| compound | space group | case | functional | remark | result |
|---|---|---|---|---|---|
| hydroxylated (-111) surface of monoclinic HfO2 with 2.3 terminal and 2.3 bridging OH groups per nm² | - | N atom (bonded to 2 C and Zr, and to Hf of the surface) of intact adsorbed ZrCp(NMe2)3, 0.76 nm⁻² coverage | PBEsol ΔSCF on r2SCAN+rVV10 geometries | not checked against measurements | core-level N 1s binding-energy shift (relative to N bonded to 2 C and Zr in gaseous ZrCp(NMe2)3) 0.09 eV |
| CH3-functionalized a-SiO2 with 4.1 Si-CH3 sites per nm² | - | N atom (in a molecule with no bond to the surface; bonded to H, C and N; donating an H bond to O) of intact adsorbed 1,2,4-triazole, 0.69 nm⁻² coverage | r2SCAN ΔSCF on r2SCAN+rVV10 geometries | not checked against measurements; one small patch, and a learned potential made the glass | core-level N 1s binding-energy shift (relative to N bonded to H, C and N in gaseous triazole) -1.89 eV; initial-state part of the N 1s shift (relative to N bonded to H, C and N in gaseous triazole) -0.67 eV; final-state (screening) part of the N 1s shift (relative to N bonded to H, C and N in gaseous triazole) -1.22 eV |
| amorphous Si3N4 with NH2 and NH surface densities of 4.3 and 4.3 nm⁻², respectively | - | N atom (bonded to 3 H, and to Si of the surface; donating an H bond to N) of intact adsorbed NH3, 0.86 nm⁻² coverage | r2SCAN ΔSCF on r2SCAN+rVV10 geometries | not checked against measurements; one small patch, and a learned potential made the glass; the surface is metastable, as it has a lower form | core-level N 1s binding-energy shift (relative to N bonded to 3 H in gaseous NH3) -0.90 eV; initial-state part of the N 1s shift (relative to N bonded to 3 H in gaseous NH3) 1.22 eV; final-state (screening) part of the N 1s shift (relative to N bonded to 3 H in gaseous NH3) -2.12 eV |
| Ru(0001) with a quarter monolayer of atomic oxygen adsorbed at hcp hollows in a (2×2) arrangement | - | N atom (in C2H6N; bonded to 2 C, and to 2 Ru of the surface) of the adsorbed product of the step Ti(NMe2)4 → Ti(NMe2)3* + NMe2*, 0.99 nm⁻² coverage | RPBE ΔSCF on r2SCAN+rVV10 geometries | not checked against measurements; the product may have lower forms | core-level N 1s binding-energy shift (relative to N bonded to 2 C and Ti in gaseous Ti(NMe2)4, after adding the adsorbate-free surface's work function) 0.95 eV |
| slab of Al0.25Ga0.75N with Si3N4-covered polar faces | - | N atom (bonded to 3 Si at 1.74 to 1.78 Å; 2.4 Å from the defect's centre; 5.7 Å into the amorphous Si3N4 from the interface at the metal face (0001) of Al0.25Ga0.75N) at interstitial H (charge -1; 4.9 Å into the amorphous Si3N4 from the interface at the metal face (0001) of Al0.25Ga0.75N) in a stack | HSE06 ΔSCF | atoms' shifts narrowly missed their lab check; one small model of the interface; includes this model's interface dipole | core-level N 1s binding-energy shift (relative to the mean line inside the Al0.25Ga0.75N without the defect) -0.86 eV |
| pristine surface of amorphous InGaZnO4 | - | N atom (in C6H18N3Si; bonded to 2 C and Si, and to Zn of the surface) of reacted SiH(NMe2)3 (split into C6H18N3Si (on O and Zn) and H (on Ga)), 0.86 nm⁻² coverage | r2SCAN ΔSCF on r2SCAN+rVV10 geometries | not checked against measurements; one small patch, and a learned potential made the glass; other products may be lower | core-level N 1s binding-energy shift (relative to N bonded to 2 C and Si in gaseous SiH(NMe2)3) 1.51 eV; initial-state part of the N 1s shift (relative to N bonded to 2 C and Si in gaseous SiH(NMe2)3) 2.91 eV; final-state (screening) part of the N 1s shift (relative to N bonded to 2 C and Si in gaseous SiH(NMe2)3) -1.40 eV |
| wurtzite GaN | - | S–N complex (S_{N}–N_{i}), charge 0, atom: N with 1 S at 1.64 Å and 3 Ga at 1.87 to 2.28 Å, 1.6 Å from the defect | r2SCAN ΔSCF | such values missed their lab check | core-level N 1s binding-energy shift (relative to the perfect crystal) -0.39 eV; initial-state part of the N 1s shift (relative to the perfect crystal) -0.69 eV; final-state (screening) part of the N 1s shift (relative to the perfect crystal) 0.30 eV |
| Si2N2O | Cmc21 | B on Si's site next to a vacancy of O, charge +1, atom: N with 1 B at 1.47 Å and 2 Si at 1.74 to 1.75 Å, 1.5 Å from the defect | PBEsol ΔSCF on r2SCAN geometries | such values missed their lab check | core-level N 1s binding-energy shift (relative to the perfect crystal) 0.67 eV |